Calculated properties

GaNaTe₂ [I4/mcm] / DD-r²SCANH with spin-orbit coupling / energy by which the lowest direct gap exceeds the band gap with the DD-r2SCANH functional: 0.27 eV
CuCd2InS4 [I-42m] / DD-r²SCANH with spin-orbit coupling / energy by which the lowest direct gap exceeds the band gap with the DD-r2SCANH functional: 0.00 eV
AsBePSi [Cc] / DD-r²SCANH with spin-orbit coupling / energy by which the lowest direct gap exceeds the band gap with the DD-r2SCANH functional: 0.00 eV
LuBiO4 [P4/nbm] / DD-r²SCANH with spin-orbit coupling / energy by which the lowest direct gap exceeds the band gap with the DD-r2SCANH functional: 0.05 eV
K₂Se₃Sn [P1̄] / DD-r²SCANH with spin-orbit coupling / energy by which the lowest direct gap exceeds the band gap with the DD-r2SCANH functional: 0.00 eV
F₉K₂Nb₃ [C2/m] / DD-r²SCANH with spin-orbit coupling / energy by which the lowest direct gap exceeds the band gap with the DD-r2SCANH functional: 0.00 eV
sodium trititanate [P2₁/m] / DD-r²SCANH / energy by which the lowest direct gap exceeds the band gap with the DD-r2SCANH functional: 0.03 eV
F₆Rb₃Y [I4/mmm] / DD-r²SCANH with spin-orbit coupling / energy by which the lowest direct gap exceeds the band gap with the DD-r2SCANH functional: 0.00 eV
tetragonal barium molybdate / DD-r²SCANH with spin-orbit coupling / energy by which the lowest direct gap exceeds the band gap with the DD-r2SCANH functional: 0.00 eV
zinc-blende AlAs [F-43m] / DD-r²SCANH with spin-orbit coupling / energy by which the lowest direct gap exceeds the band gap with the DD-r2SCANH functional: 0.87 eV
In6TeO12 [R-3] / DD-r²SCANH with spin-orbit coupling / energy by which the lowest direct gap exceeds the band gap with the DD-r2SCANH functional: 0.00 eV
tin monosulfide [Pnma] / DD-r²SCANH with spin-orbit coupling / energy by which the lowest direct gap exceeds the band gap with the DD-r2SCANH functional: 0.31 eV
SrYF5 [C2/c] / DD-r²SCANH with spin-orbit coupling / energy by which the lowest direct gap exceeds the band gap with the DD-r2SCANH functional: 0.00 eV
Ga₂Mg₂S₂Se₃ [P3̄m1] / DD-r²SCANH with spin-orbit coupling / energy by which the lowest direct gap exceeds the band gap with the DD-r2SCANH functional: 0.00 eV
defect chalcopyrite mercury gallium selenide / DD-r²SCANH with spin-orbit coupling / energy by which the lowest direct gap exceeds the band gap with the DD-r2SCANH functional: 0.00 eV
Ba2HfTiO6 [P4mm] / DD-r²SCANH with spin-orbit coupling / energy by which the lowest direct gap exceeds the band gap with the DD-r2SCANH functional: 0.05 eV